Calculated properties

Calculations on ScIn2GaN4 [P3m1] with PET-MAD-S 1.6 (machine-learned potential) yield a volume of 14.3 Å³/atom.
Calculations on Cd4SSeTe2 [P-42m] with GGA-PBEsol (remark: without LO-TO splitting) yield a top optical phonon of 242 cm-1.
Calculations on Ga3BN2P2 [P-4m2] with DFT-LDA yield an energy of formation of -0.44 eV/atom.
With vdW-DF-cx, we obtain for SrLaAg2Ga2 [P-3m1] a computed band gap of 0.00 eV.